Compound; Case; Method; Remark; Result
β-Si₃N₄ (10-10) facet functionalized with NH₂ at 4.5/nm² and NH at 4.5/nm²; "Br atom (no bond to the surface; accepting 3 H bonds from N) of reacted HBr (split into Br (with no bond to the surface) and H (on N)), θ = 0.76 nm⁻²"; r2SCAN+rVV10; other products may be lower; "smallest hydrogen–acceptor separation in hydrogen bonds donated to this atom by nitrogen 2.27 Å; Δz above the uppermost heavy atom of the adsorbate-free surface 0.8 Å"
Ge(100)-(2×1):H,OH with one of each on every dimer and all OH along the same edge of the row; "Br atom (no bond to the surface; accepting 2 H bonds from O) of reacted HBr (split into Br (with no bond to the surface) and H (on O)), θ = 0.78 nm⁻²"; r2SCAN+rVV10; other products may be lower; "smallest hydrogen–acceptor separation in hydrogen bonds donated to this atom by oxygen 2.04 Å; Δz above the uppermost heavy atom of the adsorbate-free surface 0.0 Å"